Simulation summary

ordered In0.5Ga0.5P (P3m1) / PBEsol / minimum optical phonon frequency ω_min at the Γ point (imaginary modes negative) 60.44 cm-1
Al2Ru4NbTi (R-3m) / PBE / minimum optical phonon frequency ω_min at the Γ point (imaginary modes negative) 140.2 cm-1